According to HSE06 on r²SCAN geometries, an In atom (bonded to 5 O; 3.71 Å from the defect) at an O vacancy with one H 3.9 Å away (charge -1; as H on metal; the missing O was bonded to 2 In and 1 Zn; the metals nearest to the vacant site are Ga at 1.1 Å, Zn at 1.8 Å, Zn at 2.0 Å, In at 3.3 Å and Zn at 3.4 Å) in amorphous multicomponent oxide with In, Ga and Zn cations in a mole ratio of 3:1:1 (remark: such values missed their lab check, which had only other elements; a learned potential made the glass; it may ionize in a larger cell; metals trap two of the electrons, and in HSE06 such forms are almost never as stable as charge +1) has a ¹¹⁵In NQCC (C_Q) of -360 MHz.